Relaxed structures from a DFT study of an O vacancy holding one H in amorphous In-Sn oxide (In:Sn = 5:1)

They can include metastable forms and reference structures, such as a clean host or a free molecule. Learned potentials proposed many of the starting structures, and made any amorphous part.

A periodic cell (HIn50O94Sn10, charge +1), relaxed in r2SCAN:
155
Lattice="12.6309 0 0 0 12.6309 0 0 0 12.6309" pbc="T T T"
In 8.382 1.718 0.044
O 0.078 1.363 0.057
In 10.051 11.388 0.057
O 8.316 10.278 0.319
In 5.096 1.691 0.361
O 3.031 1.756 0.582
O 6.742 0.546 0.692
O 1.644 4.176 0.692
O 4.461 11.29 0.671
O 2.767 8.781 0.935
O 11.868 11.203 0.935
O 7.894 3.493 1.017
O 6.151 8.771 1.026
In 6.505 11.061 0.983
In 8.215 8.205 1.079
O 10.314 8.384 1.138
O 7.421 6.214 1.345
O 9.691 0.607 1.379
In 3.679 4.262 1.477
O 4.264 6.372 1.51
In 11.4 1.834 1.56
In 9.331 5.018 1.558
O 0.452 6.445 1.553
O 1.565 11.81 1.914
O 11.088 3.803 2.052
In 2.352 7.127 2.127
O 4.947 2.826 2.331
In 3.409 10.379 2.266
In 2.526 1.065 2.432
In 0.429 4.445 2.568
O 0.703 2.135 2.711
In 11.539 7.637 2.672
Sn 12.334 11.104 2.835
In 5.897 7.326 2.873
O 10.27 6.142 3.025
O 0.165 9.218 3.086
O 7.382 11.419 3.112
O 2.446 4.802 3.173
O 7.917 8.179 3.22
O 4.015 12.423 3.226
In 6.536 3.644 3.445
O 4.929 9.1 3.437
In 9.055 0.343 3.504
O 8.429 4.549 3.532
O 10.325 11.2 3.47
O 7.347 1.645 3.828
O 10.836 1.62 3.759
O 5.32 5.514 3.857
O 2.796 7.411 4.099
In 8.712 9.919 4.138
O 2.474 10.097 4.19
In 5.926 12.523 4.232
O 0.061 6.764 4.343
In 10.125 3.661 4.352
O 0.298 12.225 4.406
In 8.893 6.629 4.503
Sn 0.159 1.735 4.637
O 12.367 3.82 4.644
O 2.275 1.488 4.816
Sn 3.389 5.558 4.812
O 10.18 8.44 4.863
In 1.139 8.531 4.921
In 2.74 11.981 4.969
In 4.238 9.015 5.392
O 6.836 3.77 5.56
O 4.658 11.244 5.59
O 8.289 0.155 5.652
O 10.246 5.442 5.748
O 7.202 6.925 5.677
O 5.481 1.157 5.891
Sn 12.394 5.505 5.903
H 12.581 9.671 5.929
O 4.167 4.147 6.032
Sn 7.456 1.973 6.07
O 9.407 2.709 6.07
O 8.026 10.077 6.071
O 1.785 5.586 6.163
O 4.349 6.793 6.162
In 3.558 2.27 6.43
In 5.98 5.399 6.442
In 12.32 11.717 6.434
O 12.188 1.206 6.473
O 2.417 8.786 6.684
Sn 10.741 8.72 6.782
O 1.857 11.901 6.833
O 10.567 10.768 6.895
O 12.133 7.178 7.074
In 7.351 8.458 7.105
O 5.392 9.172 7.166
In 8.627 11.686 7.374
O 11.84 4.326 7.524
In 4.993 11.976 7.493
In 10.736 2.357 7.602
In 2.708 6.856 7.629
O 9.256 7.625 7.575
O 1.827 2.637 7.696
In 9.744 5.542 7.828
O 3.796 0.965 8.079
O 7.276 2.053 8.054
O 7.403 5.396 8.24
In 1.921 10.273 8.228
O 6.793 11.984 8.395
O 9.999 0.524 8.571
In 1.266 0.813 8.558
O 11.598 9.016 8.65
O 0.198 11.562 8.606
O 9.538 3.7 8.991
In 0.79 3.927 8.958
O 1.307 5.944 8.971
O 4.284 6.769 8.98
O 3.861 10.8 8.981
In 4.826 8.819 9.12
O 8.959 10.499 9.092
Sn 12.521 7.335 9.169
O 12.121 2.032 9.304
Sn 7.351 3.531 9.342
O 1.657 8.524 9.297
O 6.947 8.541 9.322
O 5.28 3.777 9.454
In 11.011 10.805 9.463
O 10.776 6.309 9.664
In 3.948 2.112 9.809
In 7.304 6.635 10.051
In 6.979 0.211 10.255
O 2.624 3.717 10.347
Sn 10.635 1.108 10.408
O 2.057 1.018 10.507
In 4.026 5.291 10.48
Sn 8.108 9.752 10.73
O 7.268 2.183 10.873
In 10.416 4.46 10.853
O 8.002 4.836 10.876
O 4.914 0.632 10.981
O 12.601 4.218 10.975
O 4.147 9.085 11.07
O 6.484 10.91 11.102
O 11.592 12.118 11.057
O 10.236 9.75 11.202
In 4.08 11.279 11.194
O 8.98 0.066 11.263
O 0.031 7.609 11.287
O 5.679 6.352 11.39
In 2.006 8.68 11.417
O 1.974 10.782 11.363
O 8.374 7.847 11.473
O 10.211 2.529 11.747
O 2.703 6.609 11.728
In 10.57 7.717 11.784
In 1.503 2.616 11.855
In 0.789 5.752 12.137
O 4.847 3.809 12.357
In 0.78 12.083 12.351
O 10.425 5.722 12.493
In 6.672 4.821 12.568
In 4.652 7.785 12.606

A periodic cell (HIn50O94Sn10, charge +1), relaxed in HSE06:
155
Lattice="12.6309 0 0 0 12.6309 0 0 0 12.6309" pbc="T T T"
In 8.392 1.73 0.021
O 0.125 1.349 0.1
In 10.022 11.402 0.054
O 8.312 10.274 0.342
In 5.118 1.722 0.357
O 6.744 0.552 0.648
O 3.064 1.772 0.615
O 1.671 4.17 0.683
O 4.48 11.249 0.693
O 2.774 8.767 0.945
O 7.939 3.509 0.969
O 6.153 8.745 1.041
In 6.517 11.072 0.996
O 11.818 11.227 0.964
In 8.223 8.2 1.082
O 10.319 8.339 1.123
O 7.445 6.212 1.341
O 9.687 0.634 1.378
In 3.703 4.257 1.475
O 4.27 6.365 1.498
In 11.402 1.837 1.56
In 9.356 5.014 1.552
O 0.484 6.423 1.554
O 1.53 11.775 1.92
O 11.135 3.811 2.017
In 2.377 7.109 2.121
O 5.019 2.871 2.304
In 3.411 10.353 2.279
In 2.481 1.006 2.401
In 0.464 4.41 2.557
In 11.572 7.603 2.634
O 0.71 2.117 2.729
In 5.905 7.337 2.868
Sn 12.286 11.094 2.855
O 10.268 6.154 3.019
O 0.117 9.221 3.103
O 7.345 11.432 3.127
O 2.466 4.79 3.166
O 7.921 8.194 3.22
O 3.983 12.422 3.238
In 6.565 3.654 3.446
In 9.049 0.356 3.512
O 8.462 4.53 3.516
O 4.908 9.077 3.457
O 10.282 11.205 3.474
O 10.836 1.637 3.748
O 7.354 1.64 3.833
O 5.332 5.541 3.859
O 2.775 7.393 4.094
In 8.689 9.928 4.162
O 2.466 10.095 4.191
In 5.9 12.536 4.229
In 10.137 3.667 4.367
O 0.042 6.783 4.363
O 0.25 12.218 4.407
In 8.919 6.647 4.499
Sn 0.147 1.728 4.641
O 12.367 3.821 4.638
O 2.245 1.46 4.849
Sn 3.393 5.554 4.802
In 1.134 8.531 4.915
O 10.143 8.455 4.907
In 2.726 11.97 4.982
In 4.232 9.018 5.406
O 6.839 3.764 5.54
O 4.637 11.249 5.615
O 8.322 0.172 5.667
O 7.238 6.916 5.679
O 10.253 5.448 5.759
O 5.496 1.152 5.877
Sn 12.396 5.509 5.905
H 12.587 9.659 5.948
O 4.164 4.124 5.986
Sn 7.464 1.973 6.058
O 9.413 2.715 6.063
O 1.786 5.585 6.148
O 8 10.093 6.086
O 4.349 6.764 6.161
In 3.536 2.271 6.424
In 5.994 5.398 6.394
In 12.305 11.725 6.448
O 12.173 1.208 6.469
O 2.418 8.77 6.685
Sn 10.739 8.713 6.8
O 1.829 11.887 6.832
O 10.571 10.755 6.904
O 12.119 7.174 7.086
In 7.354 8.452 7.094
O 5.391 9.127 7.161
In 8.63 11.691 7.382
O 11.864 4.321 7.514
In 5.003 12 7.498
In 10.73 2.379 7.598
In 2.714 6.843 7.611
O 9.25 7.633 7.595
O 1.836 2.627 7.736
In 9.743 5.561 7.831
O 7.272 2.103 8.021
O 3.822 0.984 8.059
O 7.373 5.404 8.237
In 1.93 10.274 8.214
O 6.797 12.019 8.399
O 9.98 0.557 8.558
In 1.22 0.823 8.577
O 0.193 11.561 8.616
O 11.577 8.999 8.666
O 1.306 5.955 8.949
O 9.538 3.738 8.977
In 0.798 3.938 8.961
O 4.245 6.793 8.996
O 3.863 10.795 8.976
In 4.83 8.824 9.119
O 8.969 10.533 9.116
Sn 12.525 7.336 9.172
O 12.102 2.033 9.3
Sn 7.334 3.543 9.33
O 6.947 8.544 9.318
O 1.622 8.561 9.312
O 5.271 3.767 9.47
In 11.021 10.781 9.484
O 10.794 6.305 9.656
In 3.934 2.11 9.796
In 7.292 6.639 10.044
In 6.966 0.199 10.277
Sn 10.617 1.095 10.384
O 2.634 3.729 10.364
O 2.063 1.049 10.486
In 4.037 5.293 10.475
Sn 8.113 9.745 10.722
O 7.288 2.169 10.838
In 10.436 4.452 10.835
O 7.971 4.839 10.85
O 4.898 0.625 10.982
O 12.617 4.225 10.972
O 4.148 9.094 11.071
O 6.506 10.9 11.102
O 11.582 12.123 11.057
O 10.225 9.747 11.217
In 4.077 11.275 11.218
O 8.982 0.067 11.267
O 0.032 7.592 11.289
O 5.675 6.361 11.386
In 2.013 8.681 11.411
O 1.98 10.786 11.421
O 8.372 7.855 11.459
O 10.221 2.519 11.704
O 2.706 6.621 11.72
In 10.567 7.702 11.772
In 1.526 2.604 11.863
In 0.821 5.744 12.127
O 4.878 3.819 12.364
In 0.737 12.047 12.383
O 10.393 5.711 12.461
In 6.692 4.838 12.564
In 4.658 7.79 12.604

A periodic cell (In50O95Sn10), relaxed in r2SCAN:
155
Lattice="12.6309 0 0 0 12.6309 0 0 0 12.6309" pbc="T T T"
O 0.068 1.363 0.038
In 8.39 1.72 0.049
In 10.062 11.382 0.053
O 8.323 10.276 0.332
In 5.095 1.669 0.375
O 3.032 1.75 0.597
O 6.754 0.544 0.7
O 1.66 4.172 0.691
O 4.467 11.295 0.663
O 2.794 8.778 0.929
O 7.901 3.493 1.025
O 6.168 8.767 1.016
In 6.508 11.061 0.984
O 11.866 11.237 0.965
In 8.237 8.2 1.089
O 10.336 8.383 1.141
O 9.694 0.61 1.388
O 7.428 6.21 1.35
In 3.692 4.249 1.481
O 4.275 6.359 1.495
In 11.408 1.83 1.563
In 9.347 5.019 1.567
O 0.467 6.438 1.564
O 1.579 11.813 1.918
O 11.105 3.804 2.045
In 2.369 7.125 2.111
O 4.957 2.81 2.335
In 3.419 10.386 2.258
In 2.542 1.066 2.456
In 0.442 4.442 2.574
O 0.706 2.131 2.703
In 11.551 7.649 2.7
In 5.92 7.309 2.863
Sn 12.354 11.096 2.859
O 10.287 6.147 3.03
O 0.211 9.21 3.055
O 7.394 11.417 3.109
O 2.464 4.764 3.181
O 7.934 8.175 3.22
O 4.033 12.416 3.235
In 6.558 3.639 3.432
O 4.966 9.088 3.43
In 9.062 0.344 3.506
O 8.451 4.546 3.527
O 10.345 11.206 3.506
O 10.842 1.623 3.756
O 7.362 1.65 3.818
O 5.34 5.493 3.825
O 2.845 7.379 4.076
In 8.725 9.916 4.148
O 2.511 10.094 4.173
In 5.946 12.506 4.255
In 10.131 3.652 4.365
O 0.083 6.758 4.359
O 0.32 12.241 4.404
In 8.934 6.646 4.527
Sn 0.169 1.732 4.635
O 12.383 3.814 4.641
O 2.288 1.494 4.798
Sn 3.426 5.532 4.803
In 1.211 8.518 4.901
O 10.194 8.456 4.86
In 2.737 11.97 4.974
In 4.318 9.003 5.392
O 6.864 3.784 5.548
O 8.255 0.154 5.647
O 4.669 11.238 5.598
O 10.268 5.418 5.748
O 7.231 6.924 5.68
O 5.477 1.173 5.87
Sn 12.42 5.487 5.91
O 4.196 4.127 6.03
O 7.958 10.109 6.042
Sn 7.452 1.98 6.066
O 9.412 2.682 6.066
O 1.815 5.566 6.157
O 4.395 6.757 6.154
O 0.029 9.668 6.16
In 3.57 2.256 6.429
In 12.264 11.729 6.435
O 12.174 1.218 6.461
In 6.017 5.396 6.46
O 2.561 8.728 6.665
Sn 10.887 8.777 6.763
O 1.902 11.968 6.855
O 10.492 10.816 7.037
O 12.103 7.082 7.143
In 7.421 8.459 7.114
O 5.456 9.159 7.167
In 8.575 11.685 7.38
O 11.863 4.297 7.526
O 9.331 7.668 7.527
In 4.94 11.941 7.519
In 10.737 2.364 7.615
In 2.741 6.817 7.624
O 1.84 2.615 7.694
In 9.804 5.599 7.837
O 7.264 2.082 8.043
O 3.837 0.986 8.102
In 1.817 10.2 8.066
O 7.417 5.418 8.249
O 6.751 12.017 8.394
O 9.956 0.586 8.605
In 1.312 0.775 8.563
O 0.191 11.567 8.598
O 11.552 8.964 8.74
O 9.549 3.737 8.984
In 0.805 3.9 8.961
O 1.341 5.916 8.988
O 4.309 6.761 8.982
O 3.796 10.764 8.955
In 4.816 8.823 9.092
Sn 12.542 7.311 9.183
O 8.897 10.587 9.167
O 12.149 2.018 9.315
Sn 7.376 3.542 9.341
O 1.66 8.511 9.263
O 6.954 8.542 9.339
In 10.985 10.802 9.432
O 5.303 3.795 9.469
O 10.788 6.302 9.705
In 3.985 2.12 9.827
In 7.295 6.635 10.061
In 7.005 0.198 10.264
Sn 10.661 1.106 10.424
O 2.642 3.706 10.355
O 2.085 1.007 10.521
In 4.028 5.293 10.485
Sn 8.096 9.741 10.763
O 7.289 2.18 10.863
In 10.426 4.46 10.863
O 8.007 4.838 10.887
O 4.931 0.626 10.991
O 12.615 4.212 10.983
O 4.157 9.081 11.055
O 6.475 10.912 11.126
O 11.594 12.096 11.056
O 10.229 9.745 11.21
In 4.073 11.277 11.174
O 8.992 0.078 11.295
O 0.055 7.603 11.301
O 5.68 6.345 11.403
In 2.018 8.682 11.384
O 1.985 10.774 11.409
O 8.377 7.833 11.491
O 2.711 6.612 11.723
O 10.22 2.535 11.753
In 10.584 7.719 11.777
In 1.514 2.607 11.857
In 0.801 5.747 12.144
O 4.86 3.789 12.363
In 0.781 12.08 12.364
O 10.433 5.725 12.502
In 6.676 4.815 12.574
In 4.659 7.793 12.605

A periodic cell (HIn50O94Sn10, charge -1), relaxed in r2SCAN:
155
Lattice="12.6309 0 0 0 12.6309 0 0 0 12.6309" pbc="T T T"
O 0.055 1.357 0.016
In 8.423 1.718 0.002
In 5.14 1.74 0.28
O 8.335 10.293 0.278
O 3.081 1.816 0.646
O 6.777 0.593 0.685
O 1.626 4.193 0.711
O 4.466 11.342 0.711
O 7.947 3.536 0.914
In 6.522 11.101 0.92
O 11.87 11.203 0.932
O 10.379 8.502 0.953
O 2.799 8.818 0.951
O 6.173 8.815 1.032
In 8.271 8.228 1.065
O 9.756 0.591 1.307
O 7.401 6.264 1.298
O 0.521 6.477 1.431
In 3.698 4.221 1.471
In 9.328 5.06 1.539
O 4.318 6.367 1.482
In 11.457 1.852 1.58
O 1.567 11.804 1.902
In 2.421 7.117 2.042
O 11.047 3.818 2.152
O 5.034 2.821 2.312
In 3.424 10.375 2.31
In 11.62 7.616 2.375
In 2.615 1.012 2.476
In 0.411 4.55 2.65
O 0.787 2.13 2.671
Sn 12.359 11.103 2.824
O 10.107 6.451 2.856
In 5.932 7.345 2.86
O 0.111 9.192 3.066
O 7.387 11.436 3.066
O 2.483 4.754 3.154
O 7.913 8.23 3.189
O 3.985 12.292 3.333
In 9.091 0.28 3.401
In 6.574 3.662 3.428
O 8.415 4.695 3.477
O 4.93 9.101 3.488
O 10.332 11.114 3.504
O 10.945 1.495 3.715
O 8.037 2.052 3.773
O 5.318 5.535 3.843
O 2.733 7.383 4.044
O 0.006 6.45 4.113
In 8.675 9.888 4.222
O 2.419 10.064 4.223
In 9.923 3.428 4.255
O 0.327 12.247 4.379
In 5.942 12.166 4.405
In 8.855 6.563 4.501
Sn 0.225 1.733 4.589
O 12.394 3.714 4.63
O 2.322 1.446 4.834
Sn 3.376 5.547 4.778
In 1.093 8.459 4.879
In 2.638 11.91 5.103
O 9.711 8.34 5.336
O 5.588 1.316 5.414
In 4.252 8.945 5.442
O 8.122 0.082 5.525
O 6.911 3.807 5.526
O 10.217 5.266 5.669
O 7.171 6.939 5.671
O 4.612 11.18 5.704
Sn 12.35 5.374 5.831
Sn 7.505 1.978 5.982
O 4.144 4.141 6
O 7.661 10.178 5.991
O 9.502 2.504 6.053
O 1.732 5.635 6.114
O 4.3 6.774 6.128
H 0.77 10.557 6.247
In 3.733 2.194 6.351
In 5.957 5.397 6.418
Sn 11.342 8.772 6.38
In 12.146 11.839 6.415
O 12.349 1.266 6.502
O 2.419 8.75 6.684
O 10.484 10.727 6.718
In 7.441 8.465 7.112
O 11.777 6.83 7.205
O 5.39 9.05 7.207
O 2.438 12.175 7.19
In 8.529 11.652 7.298
O 11.99 4.176 7.478
In 10.769 2.382 7.621
In 2.693 6.826 7.612
In 4.819 11.856 7.647
In 9.916 5.639 7.797
O 4.515 1.228 7.997
O 7.424 2.021 7.988
O 2.148 2.573 7.951
In 1.86 10.293 8.131
O 7.085 5.248 8.21
O 8.819 7.338 8.221
O 11.69 9.02 8.437
O 6.732 11.941 8.368
O 10.083 0.437 8.505
O 0.168 11.595 8.523
In 1.196 0.808 8.577
O 9.592 3.798 8.893
In 0.86 3.912 8.983
O 1.295 5.953 8.965
O 4.215 6.728 8.98
O 8.903 10.462 8.992
O 3.808 10.717 9.093
Sn 12.535 7.364 9.18
In 4.768 8.752 9.152
O 12.131 2.012 9.312
Sn 7.285 3.521 9.27
O 1.653 8.568 9.289
In 10.957 10.761 9.315
O 6.825 8.649 9.439
O 5.239 3.715 9.546
In 3.835 2.13 9.709
O 10.855 6.359 9.793
In 7.479 6.68 9.825
In 6.925 0.25 10.179
Sn 10.645 1.043 10.376
O 2.051 1.012 10.513
O 2.599 3.771 10.456
In 4.096 5.273 10.504
Sn 8.06 9.758 10.685
O 7.296 2.185 10.824
In 10.39 4.449 10.833
O 8.057 4.848 10.765
O 4.871 0.662 10.966
O 12.584 4.199 10.954
O 11.613 12.05 10.998
O 4.152 9.082 11.123
O 10.223 9.739 11.06
O 6.484 10.99 11.142
O 8.984 0.045 11.2
In 4.091 11.281 11.241
O 5.766 6.389 11.283
O 0.076 7.646 11.288
In 2.033 8.69 11.429
O 1.988 10.789 11.401
O 8.371 7.855 11.463
In 10.543 7.677 11.65
O 10.22 2.504 11.671
O 2.746 6.62 11.741
In 1.526 2.609 11.91
In 0.844 5.729 12.048
In 0.772 12.076 12.346
O 4.898 3.868 12.371
In 6.745 4.889 12.461
O 10.442 5.706 12.495
In 4.76 7.759 12.57
In 10.092 11.331 12.595

A periodic cell (HIn50O94Sn10, charge -1), relaxed in HSE06:
155
Lattice="12.6309 0 0 0 12.6309 0 0 0 12.6309" pbc="T T T"
O 0.093 1.348 0.051
In 5.154 1.761 0.292
O 8.343 10.281 0.312
O 6.781 0.594 0.639
O 3.104 1.807 0.674
O 1.645 4.187 0.712
O 4.492 11.298 0.731
O 7.981 3.546 0.873
O 10.394 8.468 0.938
In 6.541 11.101 0.927
O 2.794 8.82 0.958
O 6.18 8.783 1.041
O 11.826 11.229 0.953
In 8.29 8.211 1.076
O 9.752 0.626 1.309
O 7.415 6.254 1.294
O 0.536 6.476 1.417
In 3.714 4.227 1.478
In 9.347 5.046 1.53
O 4.303 6.373 1.472
In 11.467 1.854 1.592
O 1.537 11.766 1.901
In 2.422 7.12 2.032
O 11.084 3.823 2.144
O 5.089 2.866 2.295
In 3.426 10.358 2.325
In 11.631 7.592 2.368
In 2.561 0.958 2.453
O 0.786 2.097 2.692
In 0.424 4.558 2.672
O 10.069 6.486 2.814
In 5.935 7.363 2.848
Sn 12.323 11.092 2.834
O 0.067 9.19 3.088
O 7.353 11.463 3.086
O 2.499 4.744 3.154
O 7.906 8.25 3.192
O 3.951 12.293 3.338
In 9.077 0.289 3.399
In 6.596 3.684 3.43
O 8.454 4.675 3.471
O 4.899 9.08 3.505
O 10.294 11.124 3.498
O 10.934 1.508 3.713
O 8.021 2.04 3.788
O 5.32 5.568 3.834
O 2.683 7.377 4.033
O 12.614 6.37 4.066
In 8.677 9.886 4.235
O 2.417 10.079 4.234
In 9.939 3.422 4.268
O 0.286 12.236 4.371
In 5.91 12.214 4.394
In 8.883 6.56 4.492
Sn 0.214 1.713 4.598
O 12.407 3.687 4.644
Sn 3.378 5.563 4.761
O 2.297 1.417 4.872
In 1.103 8.494 4.889
In 2.641 11.908 5.128
O 9.767 8.335 5.294
O 5.577 1.333 5.422
O 6.904 3.811 5.508
In 4.267 8.959 5.465
O 8.11 0.086 5.554
O 10.238 5.267 5.662
O 7.211 6.916 5.667
O 4.625 11.2 5.723
Sn 12.363 5.363 5.819
Sn 7.504 1.986 5.971
O 4.136 4.15 5.972
O 7.721 10.145 6.026
O 9.498 2.513 6.054
O 1.735 5.655 6.092
O 4.301 6.776 6.111
H 0.792 10.575 6.239
In 3.709 2.219 6.349
In 5.96 5.4 6.389
Sn 11.36 8.767 6.379
In 12.153 11.831 6.429
O 12.326 1.249 6.496
O 2.444 8.764 6.7
O 10.506 10.713 6.721
In 7.447 8.431 7.106
O 11.793 6.83 7.187
O 5.415 9.018 7.207
O 2.43 12.168 7.211
In 8.528 11.651 7.312
O 12.006 4.181 7.471
In 10.765 2.399 7.617
In 2.701 6.828 7.588
In 4.825 11.892 7.663
In 9.969 5.65 7.791
O 4.472 1.248 7.989
O 7.399 2.081 7.956
O 2.121 2.583 7.95
In 1.882 10.305 8.145
O 6.972 5.258 8.234
O 8.799 7.288 8.211
O 11.667 8.996 8.434
O 6.734 11.979 8.382
O 10.059 0.466 8.495
O 0.169 11.59 8.533
In 1.183 0.819 8.577
O 9.604 3.838 8.874
O 1.295 5.968 8.931
In 0.863 3.924 8.988
O 4.173 6.762 8.996
O 8.916 10.492 9.018
O 3.836 10.718 9.096
Sn 12.547 7.37 9.184
In 4.789 8.76 9.154
O 12.117 2.006 9.3
Sn 7.24 3.529 9.264
O 1.619 8.607 9.308
In 10.97 10.734 9.326
O 6.841 8.641 9.44
O 5.212 3.696 9.584
In 3.824 2.123 9.719
O 10.875 6.37 9.786
In 7.473 6.669 9.819
In 6.92 0.225 10.22
Sn 10.634 1.03 10.349
O 2.054 1.045 10.495
O 2.598 3.783 10.466
In 4.093 5.283 10.493
O 8.024 4.837 10.74
Sn 8.076 9.739 10.684
O 7.309 2.167 10.79
In 10.399 4.441 10.808
O 12.591 4.216 10.945
O 4.861 0.641 10.979
O 11.604 12.052 10.995
O 4.153 9.085 11.124
O 10.219 9.734 11.07
O 8.992 0.044 11.21
O 6.516 10.964 11.153
O 5.755 6.387 11.285
O 0.084 7.632 11.287
In 4.09 11.271 11.268
In 2.037 8.691 11.428
O 1.993 10.796 11.44
O 8.379 7.853 11.455
O 10.223 2.494 11.62
In 10.548 7.661 11.645
O 2.744 6.63 11.731
In 1.549 2.602 11.924
In 0.868 5.719 12.046
O 4.916 3.869 12.386
In 0.736 12.05 12.366
In 6.753 4.896 12.458
O 10.406 5.687 12.461
In 8.434 1.729 12.608
In 4.764 7.759 12.566
In 10.07 11.343 12.588

A periodic cell (HIn50O94Sn10, charge +1), relaxed in r2SCAN:
155
Lattice="12.6309 0 0 0 12.6309 0 0 0 12.6309" pbc="T T T"
In 8.445 1.711 0.038
In 10.231 11.35 0.158
In 5.085 1.714 0.307
O 8.422 10.292 0.349
O 3.025 1.643 0.479
O 4.603 11.384 0.577
O 6.766 0.648 0.719
O 1.725 4.228 0.723
O 2.766 8.953 0.883
In 6.627 11.165 0.881
O 7.89 3.463 1.02
O 6.114 8.797 1.03
In 8.165 8.191 1.076
O 12.047 11.45 1.145
O 10.264 8.389 1.217
O 7.394 6.198 1.335
O 9.704 0.559 1.408
O 0.415 6.451 1.546
In 11.482 1.723 1.617
In 3.71 4.451 1.609
In 9.324 4.951 1.562
O 4.07 6.559 1.581
O 1.938 11.964 1.695
O 11.092 3.725 2.054
In 2.124 7.478 2.192
In 3.666 10.49 2.197
O 4.714 2.74 2.435
In 2.822 1.349 2.517
In 0.41 4.476 2.558
O 0.777 2.105 2.693
Sn 0.52 10.992 2.739
In 5.794 7.319 2.821
In 11.391 7.658 2.823
O 0.329 9.013 2.867
O 10.235 6.041 3.049
O 7.33 11.409 3.062
O 7.79 8.077 3.223
O 2.396 4.678 3.293
O 4.139 12.45 3.254
In 8.999 0.386 3.497
In 6.438 3.611 3.512
O 4.873 9.127 3.482
O 8.364 4.482 3.552
O 5.208 5.443 3.706
O 10.068 11.161 3.709
O 10.825 1.589 3.773
O 7.295 1.659 3.849
O 2.22 10.338 3.887
In 8.442 9.83 4.13
O 2.714 7.477 4.158
In 10.122 3.628 4.336
O 0.024 6.705 4.348
O 0.238 12.22 4.317
In 5.989 12.502 4.297
In 8.811 6.518 4.505
Sn 0.182 1.704 4.595
O 12.363 3.771 4.645
H 10.469 11.138 4.597
O 10.113 8.384 4.702
O 2.332 1.485 4.813
Sn 3.332 5.574 4.818
In 1.024 8.552 5.031
In 2.849 12.003 4.966
In 4.319 8.928 5.466
O 6.783 3.769 5.627
O 4.677 11.169 5.622
O 8.171 0.125 5.65
O 10.236 5.384 5.748
O 7.167 6.87 5.722
O 5.465 1.135 5.944
Sn 12.399 5.438 5.901
Sn 7.45 1.979 6.122
O 9.408 2.64 6.064
O 4.156 4.183 6.067
O 4.341 6.79 6.132
O 7.983 10.06 6.097
O 1.781 5.608 6.203
In 3.558 2.297 6.449
In 12.424 11.711 6.41
O 12.25 1.197 6.458
In 5.94 5.389 6.586
Sn 10.875 8.703 6.6
O 10.61 10.774 6.555
O 2.481 8.863 6.66
O 1.911 11.901 6.798
O 12.13 7.084 7.102
In 7.442 8.405 7.15
O 5.479 9.09 7.191
In 8.716 11.654 7.352
O 11.858 4.292 7.539
O 9.377 7.653 7.463
In 5.056 12.026 7.495
In 10.764 2.345 7.599
In 2.694 6.905 7.65
O 1.856 2.674 7.727
In 9.802 5.577 7.832
O 3.79 0.969 8.091
O 7.264 2.049 8.107
In 1.994 10.318 8.244
O 7.416 5.442 8.286
O 6.874 11.949 8.379
O 11.688 9.068 8.526
O 10.041 0.517 8.57
In 1.274 0.853 8.568
O 0.242 11.592 8.59
O 4.336 6.766 8.929
O 9.551 3.734 8.973
In 0.81 3.961 8.983
O 1.322 5.977 9.005
O 3.951 10.815 8.952
In 4.907 8.82 9.131
O 9.113 10.485 9.08
Sn 12.514 7.363 9.173
O 12.143 2.044 9.315
O 1.695 8.539 9.258
O 7.042 8.568 9.35
Sn 7.401 3.56 9.365
O 5.321 3.805 9.493
In 11.144 10.76 9.542
O 10.778 6.339 9.684
In 3.964 2.137 9.8
In 7.351 6.668 10.114
In 7.071 0.256 10.198
Sn 10.698 1.078 10.433
O 2.666 3.749 10.356
O 2.056 1.048 10.525
In 4.05 5.333 10.461
Sn 8.226 9.8 10.742
O 4.982 0.658 10.918
O 7.313 2.204 10.885
In 10.459 4.469 10.857
O 8.038 4.856 10.898
O 0.014 4.279 10.997
O 4.193 9.127 11.047
O 6.607 10.96 11.102
In 4.138 11.318 11.137
O 11.68 12.097 11.118
O 9.058 0.034 11.284
O 0.057 7.656 11.287
O 10.353 9.737 11.264
O 2.018 10.852 11.25
O 5.689 6.373 11.41
In 2.025 8.757 11.375
O 8.431 7.888 11.505
O 10.204 2.541 11.694
O 2.75 6.688 11.676
In 1.55 2.694 11.892
In 10.617 7.698 11.887
In 0.869 5.804 12.161
In 0.971 12.266 12.303
O 4.851 3.859 12.493
O 10.406 5.707 12.516
O 0.038 1.465 12.596
In 6.7 4.806 12.56
In 4.607 7.808 12.597
